Computed values

SnO₂ [C2, No. 5], biaxially strained by -2% in the (001) plane
functional: rigid-ion Morse (force field)
strain energy per atom: 3.114 meV/atom
half-trace of the in-plane stress tensor (compression negative): -0.779 GPa

Sb2Te3, sheet, +2% biaxial strain in its plane
functional: r2SCAN
ionization energy: 5.3 eV

ZrSi3O8 [P-4m2], +3% biaxial strain in the (001) plane
functional: PET-OMAD-S+D3(BJ) (machine-learned potential)
strain energy per atom: 10.12 meV/atom
half-trace of the in-plane stress tensor (compression negative): 2.723 GPa

In₃AlP₂As₂ [Pmm2, No. 25], biaxially strained by +3% in the (001) plane
functional: HSE06@PBE
computed minimum vertical band gap: 0.866 eV